DFT results

We ran optB88-vdW//r²SCAN+rVV10 on the reaction O-H* + Hf(NMe2)4 → O-Hf(NMe2)3* + HNMe2 (Hf(NMe2)4 = tetrakis(dimethylamido)hafnium) at a full inhibitor layer of butylamine (bound by BuNH2 + OH* → C4H10N* + H2O; 4.2 per nm²) on amorphous HfO2 with 6.7 OH per nm² (1.19 nm² cell) (remark: not checked against measurements; a surface atom is drawn up, over an unknown barrier; one patch of a glass that a learned potential made) and found that its ΔE_r for forming the adsorbed products from the non-interacting reactants is 0.75 eV and its reaction energy to the fully separated products, referenced to the separated reactants is 0.73 eV.
We ran r²SCAN-D4//PBE0-D3(BJ) on gaseous TaEt3 (remark: a ground state's spin is unsure) and found that its energy of the triplet above the singlet is -1.9 kJ/mol.
We ran DD-PBE0 on r²SCAN geometries on an extra Ga atom in amorphous InGaZnO4 (Fermi level at mid-gap) (remark: not checked against measurements; a learned potential made the glass) and found that its stable charge state q is 3 e.
When the reaction BHN(CH3)2* → N(CH3)2* + BH* on Mo(111) is calculated with RPBE//rev-vdW-DF2, the energy barrier for the surface reaction from the adsorbed initial state is 0.61 eV.
We ran HSE06 on r²SCAN geometries on an O atom (bonded to 1 Ga and 2 Zn; 3.43 Å from the defect) at an O vacancy (charge 0; the missing O was bonded to 1 In and 3 Zn; nearest metals Zn at 1.8 Å, In at 1.9 Å, Zn at 2.3 Å and Zn at 2.7 Å) in reduced-density amorphous InGaZnO4 (ρ = 5.24 g cm⁻³) (remark: such values missed their lab check; a learned potential made the glass) and found that its nuclear quadrupole coupling constant C_Q of ¹⁷O is 5.32 MHz.
We ran PBEsol ΔSCF on r²SCAN+rVV10 geometries on a Cl atom (bonded to Zr) of intact adsorbed ZrCl4 on pristine α-Al2O3(0001) (coverage 0.73 per nm²) (remark: not checked against measurements) and found that its Cl 2p3/2 core-level shift with respect to Zr-bound Cl in gaseous ZrCl4 is -2.65 eV.
When an interstitial Cu in organosilicate glass (SiCOH) where methyl groups number one-third of the Si atoms (charge 0, mean over cells' lowest sites) is calculated with HSE06 on r²SCAN geometries (remark: not checked against measurements; the glass is a bond-switching model), the insertion energy relative to an isolated Cu atom is 0.16 eV.
We ran r²SCAN on Pt on C's site in C (Fd-3m) (charge -1, 3 unpaired electrons) and found that its off-center displacement of Pt is 0.00 Å.
We ran DD-RSH-CAM on the point defect Na_In in indium monoantimonide (InSb) (remark: this charge state isn't settled) and found that its nearest-neighbor Na-Sb distance (charge state 0) is 2.92 Å, its Na off-site displacement, q = 0 is 1.31 Å, its nearest-neighbor Na-Sb distance (charge state -2) is 2.99 Å and its Na off-site displacement, q = -2 is 2.46 Å.
When an O atom (bonded to 1 In, 1 Ga and 2 Zn at 1.89 to 2.25 Å) in amorphous In-Ga-Zn oxide (In:Ga:Zn = 4:2:3) (defect-free, quenched sample 6) is calculated with LAK on r²SCAN geometries (remark: such values missed their lab check; a learned potential made the glass), the nuclear quadrupole coupling constant C_Q of ¹⁷O is 3.60 MHz.
When one triplet O2 molecule in amorphous HfSiO4 (at one cell's lowest site, centred 2.65 Å from the nearest atom of the undisturbed glass, closest contact O to O 2.74 Å, at rest) is calculated with r²SCAN+rVV10 (remark: a learned potential made the glass; the search can miss sites where the gas takes an electron or reacts), the total Bader charge of the molecule is -0.02 e, the ratio of the molecule's spin magnetic moment to its gas-phase value is 0.99, the separation of the bonded atoms in the molecule is 1.223 Å, the largest shift in position of a host atom is 0.07 Å and the host strain energy is 0.03 eV.
We ran RPBE//r²SCAN+rVV10 on the etch step (*Si)2SiF2 + H(g) → (*Si)SiHF2 + *Si• (H• breaking the Si-Si back bond; once the site has reacted with 1 F2) on (2×1)-reconstructed Si(100) carrying one F on every dimer atom (1.18 nm² cell) (remark: not checked against measurements) and found that its energy change from the separated reactants to the product is -1.24 eV.
We ran transition-state theory on r²SCAN+rVV10 on the reaction O-H* + Ti(NMe2)4 → O-Ti(NMe2)3* + HNMe2 (first ligand exchange) on hydroxylated m-ZrO2(-111) with 4.5 bridging OH groups per nm² (1.33 nm² cell) (remark: this method missed its lab check on barriers) and found that its common logarithm of the rate constant in s⁻¹ for the adsorbed reactant to cross the barrier at 100 °C is 11.4, its common logarithm of the rate constant in s⁻¹ for the adsorbed reactant to cross the barrier at 200 °C is 11.7, its common logarithm of the rate constant in s⁻¹ for the adsorbed reactant to cross the barrier at 300 °C is 11.8 and its common logarithm of the rate constant in s⁻¹ for the adsorbed reactant to cross the barrier at 400 °C is 12.0.
We ran r²SCAN+rVV10 on a free-standing Hf0.5Zr0.5O2 slab (parent phase: monoclinic P21/c, orientation: (011), cation layers: 6) (Hf and Zr in alternate planes, bare) (remark: not checked against measurements; rough) and found that its triplet energy relative to the singlet is 4.5 eV.
We ran r²SCAN+rVV10 on AlCl3 adsorbed at the bare (001) facet of anatase-phase TiO2 (coverage 0.78 per nm², intact) (remark: partly dissociated, with a bond stretched by over 18%; the real surface's reconstruction is left out; a bond of the surface opens) and found that its q_ads (Bader, net) is 0.38 e and its vacuum level shift upon adsorption is 1.30 eV.
When the reaction [C2H3O2]* + MoO2Cl2 → Cl* + [C2H3O2]MoO2Cl* at a full inhibitor layer of acetic acid (bound by AcOH → C2H3O2* + ½ H2; 6.7 per nm²) on clean Cu(111) (1.48 nm² cell) is calculated with optB88-vdW//r²SCAN+rVV10 (remark: not checked against measurements; from a constrained structure, not a true saddle; the top may be a constrained point on the way into the layer), the transition-state level, with the zero of energy at the separated reactants is 0.10 eV.
We ran r²SCAN on the F_O–V_O center in c-diindium trioxide (charge +1) (remark: such values missed their lab check) and found that its initial-state shift in O 1s core-electron binding energy (ΔCEBE) from its perfect-crystal value, for a single atom 4.2 Å from the defect center is 0.59 eV and its initial-state shift in O 1s core-electron binding energy (ΔCEBE) from its perfect-crystal value, for a single atom 4.4 Å from the defect center is 0.53 eV.
We ran HSE06 on r²SCAN+rVV10 geometries on zinc blende ZnO co-doped with 16.7% Li and 16.7% B on the cation sites (stress-free, one quasi-random Zn32Li8B8O48 cell) (remark: not checked against measurements) and found that its total energy relative to the wurtzite structure is 3.8 meV per formula unit.
When Al(CH3)2F adsorbed on Rh(111) is calculated with optB88-vdW//rev-vdW-DF2 (remark: the same calculation in rev-vdW-DF2 missed its lab check; some starts fell apart, so it may be short-lived), the ΔE_ads (negative for stable adsorption) is -1.88 eV and the formation energy w.r.t. Al(s) + CH4(g) + HF(g) + H2(g) is -2.21 eV.
When ZrO2 in the polar orthorhombic Pca2_1 structure with Y replacing 6.25% and Gd replacing 6.25% of the cations, charge-balanced by vacancies on 3.12% of the O sites (stress-free, one quasi-random Zr28Y2Gd2O62 cell, single domain, axis 1 the long one and 3 along the polarization as counted from fluorite) is calculated with HSE06 (remark: not checked against measurements; a more distorted form of the stress-free polar phase is lower), the stiffness coefficient C44 is 72 GPa, the stiffness coefficient C55 is 62 GPa and the stiffness coefficient C66 is 96 GPa.
We ran RPBE on a 4-atom Rh cluster on Ru(0001) (lowest form found, unreacted with the surface) (remark: the same calculation in r2SCAN+rVV10 missed its lab check; a larger cell may hold a lower, longer shape) and found that its E_b/n relative to isolated adatoms (positive = attractive) is 0.26 eV, its energy cost of splitting off one atom as an isolated adatom is 0.40 eV, its E_form per atom (vs. bulk metal) is 0.35 eV, its per-atom atomization energy of the supported cluster, to free atoms and the bare surface is 4.63 eV and its fragmentation energy into adsorbed clusters of 2 and 2 atoms is 0.60 eV.
When the reaction [C2H3O2]* + Ru(C6H6)(chd) → [C2H3O2]Ru(C6H6)* + chd (Ru(C6H6)(chd) = (benzene)(1,3-cyclohexadiene)ruthenium) at a full inhibitor layer of acetic acid (bound by AcOH + OH* → C2H3O2* + H2O; 0.7 per nm²) on methylated a-SiO2 (SiOCH model) with 2.8 Si-CH3 and 1.4 OH per nm² (1.45 nm² cell, gas at 10 Pa) is calculated with transition-state theory on r²SCAN+rVV10 (remark: not checked against measurements; from a constrained structure, not a true saddle; one patch of a glass that a learned potential made; the products lie above the transition state; the slab may have a lower form; with estimated vibrations), the log10 of the first-order pre-exponential factor for reaction of the adsorbed species in s⁻¹ at 250 °C is 11.5 and the log10 k_fwd (k_fwd in s⁻¹, adsorbed reactant) at 250 °C is -18.9.
We ran r²SCAN ΔSCF on r²SCAN+rVV10 geometries on a surface Al atom (bonded to 3 N, and to Cl of the adsorbate; 0.1 Å below the adsorbate-free surface's top heavy atom) beside intact adsorbed SiMe3Cl on clean (10-10) surface of AlN (coverage 1.08 per nm²) (remark: its lab check passed, but had no case like this; at best metastable, as a reacted form is lower) and found that its Al 2p3/2 core-level shift with respect to the substrate line is 0.70 eV, its Al 2p3/2 initial-state shift vs. the substrate line is 0.60 eV and its relaxation contribution to the Al 2p3/2 chemical shift with respect to the substrate peak is 0.10 eV.
We ran PBE0-D3(BJ) on gaseous BCpCl2 and found that its r_min(B–C), centre to ligand is 1.575 Å, its longest boron-carbon distance from centre to ligand is 3.355 Å, its r_min(B–Cl), centre to ligand is 1.744 Å, its longest boron-chlorine distance from centre to ligand is 1.754 Å, its partial charge on the central B from IAO population analysis is 0.23 e and its QTAIM charge on the central B is 2.01 e.
We ran LAK on r²SCAN geometries on an O atom (bonded to 4 In; 2.94 Å from the defect) at an O vacancy (charge +2; the missing O was bonded to 4 In; nearest metals In at 2.4 Å, In at 2.5 Å, In at 2.6 Å, In at 3.1 Å and In at 3.2 Å) in amorphous In-Ga oxide (In:Ga = 3:1) (remark: such values missed their lab check; a learned potential made the glass; includes a lasting rearrangement of the glass) and found that its nuclear quadrupole coupling constant C_Q of ¹⁷O is 2.17 MHz.
When the P_Si–V_N center in beta-trisilicon tetranitride (P6_3/m, No. 176) (charge -1, spin 1/2, on the N site with 3 Si at a mean 1.74 Å, about C1 symmetry, nucleus: Si with 4 N at 1.73 to 1.74 Å, 3.14 Å from the atom with the most spin) is calculated with HSE06 (remark: this charge is never the stable one; the isotropic part lacks core polarization), the smallest-magnitude principal value of the ²⁹Si hyperfine tensor is -33.0 MHz, the ²⁹Si principal hyperfine coupling constant (intermediate in magnitude) is -33.3 MHz and the silicon-29 hyperfine interaction along the principal axis of strongest coupling is -38.7 MHz.
When C54 TiSi2(001) under a thin melt-quenched SiOCH layer (layer of 53 atoms per nm², mean of 2 samples, 157 Å² surface cell, with a the shortest axis and c the longest) is calculated with r²SCAN (remark: a learned potential made the layer; the bare face reconstructs in this cell), the average Si–C bond length between deposited atoms and the substrate is 1.88 Å, the average Si–H bond length between deposited atoms and the substrate is 1.68 Å, the average Si–O bond length between deposited atoms and the substrate is 1.75 Å, the average Ti–C bond length between deposited atoms and the substrate is 2.44 Å, the average Ti–H bond length between deposited atoms and the substrate is 1.88 Å and the average Ti–O bond length between deposited atoms and the substrate is 2.13 Å.
When gaseous PCl2(OSiMe3) (name: dichloro(trimethylsiloxy)phosphine) is calculated with binary-encounter-Bethe (BEB) theory on Hartree-Fock orbitals with an ωB97M-V threshold (remark: not checked against measurements), the maximum total ionisation cross section by electron impact is 21.4 Å² and the electron energy E_max at peak ionization cross section is 74 eV.
When antipolar orthorhombic (Pbca) Hf0.5Zr0.5O2 with Al on 6.25% of the cation sites and compensating vacancies on 1.56% of the O sites (clamped to the polar phase's (001) plane at +2% biaxial strain, in its own lowest orientation, one quasi-random Hf15Zr15Al2O63 cell) is calculated with r²SCAN+rVV10, the O effective coordination number is 3.3 and the mean bond length around O is 2.130 Å.
When SiF(CH3)2 adsorbed on W(110) is calculated with rev-vdW-DF2 (remark: this method missed its lab check), the energy of formation from CH4(g), SiH4(g), HF(g) and H2(g) is -2.07 eV.
When the Ne + Bi system (two neutral atoms in free space) (lowest electronic state found, relative to the separate atoms) is calculated with scalar-relativistic PBE0 (remark: not checked against measurements), the interaction energy ΔE_int at 0.25 Å is 7993.0 eV, the interaction energy ΔE_int at 0.3 Å is 5151.2 eV, the interaction energy ΔE_int at 0.35 Å is 3487.1 eV, the interaction energy ΔE_int at 0.4 Å is 2451.5 eV, the interaction energy ΔE_int at 0.45 Å is 1764.9 eV and the interaction energy ΔE_int at 0.5 Å is 1290.9 eV.
When the reaction SnHBr2(g) + e⁻ → SnBr2(g) + H⁻(g) is calculated with PBE0-D3(BJ)//ωB97X-D3(BJ) (remark: not checked against measurements), the 0 K thermochemical threshold energy is 0.50 eV.